Simulation summary

the surface reaction TiNF₂(ads) + H(ads) → TiNF(ads) + HF(ads) on N/Ti-terminated TiN(100) was studied in optB88-vdW//rev-vdW-DF2 (remark: the same calculation in rev-vdW-DF2 missed its lab check; freeing the products takes more than this barrier; a reactant or product has no intact minimum), where its reaction barrier referenced to the separately adsorbed reactants equals 2.27 eV.

Within optB88-vdW//rev-vdW-DF2, the elementary step RhF₅* + AlH₃F* → RhHF₅* + AlH₂F* on Al/Rh-terminated RhAl(110) (remark: the same calculation in rev-vdW-DF2 missed its lab check; only an estimate, as no saddle converged; further bonds break past the saddle; the top lies below the separated reactants or products) is found to have a reaction barrier referenced to the separately adsorbed reactants of 1.49 eV.

the step Al(CH₃)(ad) + H(ad) → CH₄(ad) + Al(ad) on the Ru (0001) facet was studied in optB88-vdW//rev-vdW-DF2 (remark: the same calculation in rev-vdW-DF2 missed its lab check), where its reaction barrier referenced to the separately adsorbed reactants equals 1.78 eV.

Within rev-vdW-DF2, the reaction H2* + Cl* → HCl* + H* on Si-terminated ZrSi2(021) (axes c < a < b) (remark: this method missed its lab check) is found to have a reaction barrier referenced to the separately adsorbed reactants of 1.34 eV.

Within optB88-vdW//rev-vdW-DF2, the reaction Ni(dmap)2* + H* → Ni(dmap)* + Hdmap* on Ni(111) (Hdmap: 1-dimethylamino-2-propanol, dmap: 1-dimethylamino-2-propoxide) (remark: the same calculation in rev-vdW-DF2 missed its lab check; the saddle is only one stage's, and another may be higher; DFT didn't follow the whole path) is found to have a reaction barrier referenced to the separately adsorbed reactants of 0.99 eV.

Within r2SCAN+rVV10//rev-vdW-DF2, the reaction Al(CH3)2* + MoF6* → Al(CH3)2F* + MoF5* on Mo(110) (remark: the same calculation in rev-vdW-DF2 missed its lab check; an adsorbed state has a lower form, perhaps behind a barrier; only an estimate, as no saddle converged; the top lies below the separated reactants or products) is found to have a reaction barrier referenced to the separately adsorbed reactants of -0.31 eV.

Within RPBE//rev-vdW-DF2, the reaction Co(CH2CHCH2)(CO)3* + H* → Co(CO)3* + CH3CHCH2* on Co/Si-terminated CoSi(100) (remark: the saddle is only one stage's, and another may be higher; DFT didn't follow the whole path) is found to have a reaction barrier referenced to the separately adsorbed reactants of 0.65 eV.

Within optB88-vdW//rev-vdW-DF2, the reaction CCH2CH2C* + O* → CCH2CHC* + OH* on Ir(211) (remark: the same calculation in rev-vdW-DF2 missed its lab check) is found to have a reaction barrier referenced to the separately adsorbed reactants of 1.37 eV.

Within optB88-vdW//rev-vdW-DF2, the reaction CHCHCHCHCHCO* + O* → CCHCHCHCHCO* + OH* on Rh(111) (remark: the same calculation in rev-vdW-DF2 missed its lab check) is found to have a reaction barrier referenced to the separately adsorbed reactants of 1.41 eV.

Within rev-vdW-DF2, the reaction Ti(CH3)Cl3* + Si* → Ti(CH3)Cl2* + SiCl* on Si-terminated C54-TiSi2(111) (remark: this method missed its lab check; the surface itself rearranges; the barrier may be too low, as DFT didn't follow the whole path) is found to have a reaction barrier referenced to the separately adsorbed reactants of 0.54 eV.

the reaction H₂* + Cl* → HCl* + H* on Al/Sc-terminated Al₃Sc(111) was studied in rev-vdW-DF2 (remark: this method missed its lab check), where its reaction barrier referenced to the separately adsorbed reactants equals 1.35 eV.

Within rev-vdW-DF2, the reaction H2O* + I* → HI* + OH* on Al-terminated Al3Ti(110) (remark: this method missed its lab check; a lower minimum lies just before the saddle) is found to have a reaction barrier referenced to the separately adsorbed reactants of 0.61 eV.

*MoF₆ + *SiH₃ → *MoF₅ + *SiH₃F on Si-terminated tetragonal-phase MoSi₂(112) was studied in r2SCAN+rVV10//rev-vdW-DF2 (remark: the same calculation in rev-vdW-DF2 missed its lab check; the saddle is only one stage's, and another may be higher; DFT didn't follow the whole path), where its reaction barrier referenced to the separately adsorbed reactants equals 1.85 eV.

the elementary step *Co(tmeda)Cl₂ + *AlCl₂ → *Co(tmeda)Cl + *AlCl₃ on CoAl(110) (Al/Co-terminated) (tmeda: tetramethylethylenediamine) was studied in RPBE//rev-vdW-DF2 (remark: may include the slab's own magnetism; a lower minimum lies just before the saddle; only an estimate, as no saddle converged; the top lies below the separated reactants or products), where its reaction barrier referenced to the separately adsorbed reactants equals -0.06 eV.

the reaction H2* + Cl* → HCl* + H* on Al/Ni-terminated NiAl(110) was studied in RPBE//rev-vdW-DF2 (remark: DFT didn't follow the whole path), where its reaction barrier referenced to the separately adsorbed reactants equals 0.82 eV.

the reaction of surface-bound H₂O with one chlorine adatom that leaves HCl and OH adsorbed on the Mo/N-terminated (001) face of beta-phase Mo₂N was studied in rev-vdW-DF2 (remark: this method missed its lab check; a lower minimum lies just before the saddle), where its reaction barrier referenced to the separately adsorbed reactants equals 1.33 eV.

the reaction CH2CH* + O* → CH2C* + OH* on Co(0001) was studied in optB88-vdW//rev-vdW-DF2 (remark: the same calculation in rev-vdW-DF2 missed its lab check), where its reaction barrier referenced to the separately adsorbed reactants equals 1.06 eV.

Within rev-vdW-DF2, the reaction HCl* + O* → OH* + Cl* on Co/Si-terminated CoSi₂(110) (remark: this method missed its lab check; a lower minimum lies just before the saddle; the top lies below the separated reactants or products) is found to have a reaction barrier referenced to the separately adsorbed reactants of -0.20 eV.

the reaction Ta((CH3)3CN)(N(CH3)2)3* + H* → Ta((CH3)3CN)(N(CH3)2)2* + HN(CH3)2* on Al-terminated Al3Ta(110) was studied in optB88-vdW//rev-vdW-DF2 (remark: the same calculation in rev-vdW-DF2 missed its lab check), where its reaction barrier referenced to the separately adsorbed reactants equals 1.23 eV.

Within r2SCAN+rVV10//rev-vdW-DF2, the conversion of H₂O* and O* into 2 OH* on NiSi(111) terminated by both nickel and silicon (remark: the same calculation in rev-vdW-DF2 missed its lab check; a lower minimum lies just before the saddle; the top lies below the separated reactants or products) is found to have a reaction barrier referenced to the separately adsorbed reactants of -0.23 eV.

Within RPBE//rev-vdW-DF2, the reaction Si₂H₆* + Cl* → SiH₃SiH₂* + HCl* on Si-terminated tetragonal WSi₂(112) (remark: a lower path, on which other bonds change too, may exist) is found to have a reaction barrier referenced to the separately adsorbed reactants of 1.65 eV.

the reaction Ir(acac)(CO)2* + H* → Ir(CO)2* + Hacac* on Al/Ir-terminated IrAl(110) (Hacac: acetylacetone (enol), acac: acetylacetonate) was studied in rev-vdW-DF2 (remark: this method missed its lab check; the saddle is only one stage's, and another may be higher; DFT didn't follow the whole path), where its reaction barrier referenced to the separately adsorbed reactants equals 1.39 eV.

the reaction H2O* + Cl* → HCl* + OH* on Ni-terminated δ-Ni2Si(100) (axes b < a < c) was studied in r2SCAN+rVV10//rev-vdW-DF2 (remark: the same calculation in rev-vdW-DF2 missed its lab check; a lower minimum lies just before the saddle; the top lies below the separated reactants or products), where its reaction barrier referenced to the separately adsorbed reactants equals 0.74 eV.

Within RPBE//rev-vdW-DF2, the surface reaction RhH(PF₃)₄(ads) + H(ads) → Rh(PF₃)₄(ads) + H₂(ads) on the Si-terminated (011) surface of MnP-type RhSi (lattice parameters b < a < c) is found to have a reaction barrier referenced to the separately adsorbed reactants of 1.11 eV.